Computed values

At the r2SCAN meta-GGA level, tetragonal NaMgN (P4/nmm) shows a mass density of 2.51 g/cm3 and an energy of cohesion of 2.97 eV/atom.
At the r2SCAN meta-GGA level, monoclinic Ca2Mg(CO3)3 (C2) shows a mass density of 2.72 g/cm3, a formation energy with respect to competing phases of 29 meV per atom and an energy of cohesion of 5.95 eV/atom.
According to HSE06 hybrid DFT, trigonal Rb3Sc(PO4)2 (P-3m1) has a computed smallest direct gap of 6.28 eV.
At the DFT (PBEsol) level, hexagonal RbK3O (P63/mmc) shows a computed VBM–CBM gap of 0.0 eV.
At the r²SCAN with the coupling to phonons level, TcRu (Pmma) (spin-orbit: if heavy) shows an electronic heat capacity coefficient calculated with r2SCAN, after any correction for spin-orbit interaction of 7.04 mJ/(mol K²).
At the r²SCAN+rVV10 level, orthorhombic K2Cu3Se3 (Cmc21) shows a mass density of 3.94 g/cm3, a formation energy with respect to competing phases of 95 meV per atom, an energy of cohesion of 3.42 eV/atom and a density of states at the Fermi level of 0.23 per eV per atom.
At the r2SCAN meta-GGA level, orthorhombic AcSeS (Pnma) shows a modulus of rigidity of 39 GPa and a Young's modulus (Y) of 97 GPa.
According to DFT-LDA, hexagonal U4MoCr (P6/mmm) has an atomic volume of 17 A^3/atom.